formula; space group; case; theory; mean distance to the closest neighbouring atom [Å]; vertical distance between the film's topmost and bottommost nuclei [Å]; min. internuclear distance [Å]
monoclinic Pb₆MgS₇; C2/m; (001) surface, d_slab = 9.1 Å; hybrid DFT (HSE06); 2.664; 7.522; 2.571
CoNi; P-3m1; (10-11) surface, 6.2 Å film; DFT-PBEsol; 2.368; 5.740; 2.344